Computed values

Task: estimate the DFT-PBE result for LiAuTa2 (Pmmm).
Answer: electronic density of states near the Fermi level (within about 0.2 eV) 0.915 states/eV per atom and avg. Fermi velocity vF 3.950 10⁵ m/s

Q: What does DFT (r2SCAN) give for TaVC2 (P4/mmm)?
A: The electronic density of states near the Fermi level (within about 0.2 eV) is 0.491 states/eV per atom and the avg. Fermi velocity vF is 5.339 10⁵ m/s.

Task: estimate the PBE+D3(BJ) result for SbB3N4 (Imm2).
Answer: electronic density of states near the Fermi level (within about 0.2 eV) 0.218 states/eV per atom

Task: estimate the DFT (LDA) result for Cr2PBr2I (Pmm2) (+3% [100]/[001] shear strain).
Answer: electronic density of states near the Fermi level (within about 0.2 eV) 0.310 states/eV per atom, spin polarization ratio near the Fermi energy 99.99 % and maximum spin magnetic moment on a single atom 3.587 μ_B

Task: estimate the DFT-PBE result for Pt2SnTe6 (P-3m1).
Answer: electronic density of states near the Fermi level (within about 0.2 eV) 0.470 states/eV per atom

Q: What does TPSS give for L12 MnNi3?
A: The electronic density of states near the Fermi level (within about 0.2 eV) is 0.883 states/eV per atom, the spin polarization ratio near the Fermi energy is 5.18 % and the maximum spin magnetic moment on a single atom is 3.163 μ_B.
Measurements on it find an ordered moment of 3.2 μB (for Mn, ordered alloy).

Q: What does MS2 give for Co6FeMn (P4/mmm)?
A: The electronic density of states near the Fermi level (within about 0.2 eV) is 0.771 states/eV per atom, the spin polarization ratio near the Fermi energy is -15.81 % and the maximum spin magnetic moment on a single atom is 2.940 μ_B.

Task: estimate the PW91 result for MoIrGe2 (P21).
Answer: electronic density of states near the Fermi level (within about 0.2 eV) 0.647 states/eV per atom

Q: What does r²SCAN+rVV10 give for BiGa2Cl (P-6m2)?
A: The electronic density of states near the Fermi level (within about 0.2 eV) is 0.285 states/eV per atom.

Q: What does DFT-PBE give for Pb3Ca (Pm-3m) (keeping the LaPb3 lattice) (remark: doubtful)?
A: The electronic density of states near the Fermi level (within about 0.2 eV) is 0.387 states/eV per atom and the avg. Fermi velocity vF is 4.783 10⁵ m/s.

Task: estimate the DFT (LDA) result for Ge2Sb2S5 (P-3m1) (on the lattice of Ge2Ga2S5) (remark: doubtful).
Answer: electronic density of states near the Fermi level (within about 0.2 eV) 0.076 states/eV per atom

Q: What does DFT (LDA) give for GeVCSn (P3m1)?
A: The electronic density of states near the Fermi level (within about 0.2 eV) is 0.617 states/eV per atom.

Task: estimate the optB86b-vdW result for C40 TaSi2 (P6222).
Answer: electronic density of states near the Fermi level (within about 0.2 eV) 0.339 states/eV per atom

Task: estimate the DFT-PBEsol result for In2Ag (C2/m).
Answer: electronic density of states near the Fermi level (within about 0.2 eV) 0.380 states/eV per atom and avg. Fermi velocity vF 11.08 10⁵ m/s

Q: What does PBE+D3(BJ) give for SbVSe4 (P-6m2)?
A: The electronic density of states near the Fermi level (within about 0.2 eV) is 0.422 states/eV per atom, the spin polarization ratio near the Fermi energy is -22.38 % and the maximum spin magnetic moment on a single atom is 0.972 μ_B.

Task: estimate the DFT-PBEsol result for Zr3WRu2Si3 (Amm2) (+1.5% biaxial strain in the (100) plane).
Answer: electronic density of states near the Fermi level (within about 0.2 eV) 0.353 states/eV per atom, strain energy per atom 6.336 meV/atom and mean in-plane stress σ∥ (positive = tensile) 4.408 GPa

Task: estimate the PBE+D3(BJ) result for Zr2SeTe3 (P3m1) (+4.5% [11-20]/[0001] shear strain).
Answer: electronic density of states near the Fermi level (within about 0.2 eV) 0.305 states/eV per atom, strain energy per atom 3.654 meV/atom and shear stress σs 0.924 GPa

Task: estimate the rSCAN result for W2Ta2C3N (Fmm2) (-4.5% equibiaxial strain in (001), other strain components zero).
Answer: electronic density of states near the Fermi level (within about 0.2 eV) 0.319 states/eV per atom

Task: estimate the DFT (r2SCAN) result for HgCdAsCl (P3m1).
Answer: electronic density of states near the Fermi level (within about 0.2 eV) 0.129 states/eV per atom

Task: estimate the DFT (LDA) result for AgCo3 (P-6m2).
Answer: electronic density of states near the Fermi level (within about 0.2 eV) 0.958 states/eV per atom, avg. Fermi velocity vF 2.892 10⁵ m/s, spin polarization ratio near the Fermi energy -62.18 % and maximum spin magnetic moment on a single atom 1.596 μ_B

Q: What does r²SCAN+rVV10 give for Al2Cu (P-3m1)?
A: The electronic density of states near the Fermi level (within about 0.2 eV) is 0.219 states/eV per atom and the avg. Fermi velocity vF is 10.85 10⁵ m/s.

Task: estimate the optB88-vdW result for CuAl (R-3m) (-3% equibiaxial strain in (0001), other strain components zero).
Answer: electronic density of states near the Fermi level (within about 0.2 eV) 0.321 states/eV per atom, avg. Fermi velocity vF 9.115 10⁵ m/s, strain energy per atom 18.31 meV/atom and mean in-plane stress σ∥ (positive = tensile) -7.736 GPa

Task: estimate the PBEsol+SOC result for MgAg (R-3m) (-1.5% biaxial strain in the (0001) plane).
Answer: electronic density of states near the Fermi level (within about 0.2 eV) 0.320 states/eV per atom and avg. Fermi velocity vF 10.48 10⁵ m/s

Q: What does AM05 give for Mn2PtFe (F-43m)?
A: The electronic density of states near the Fermi level (within about 0.2 eV) is 1.235 states/eV per atom, the avg. Fermi velocity vF is 1.812 10⁵ m/s, the spin polarization ratio near the Fermi energy is 37.89 % and the maximum spin magnetic moment on a single atom is 2.841 μ_B.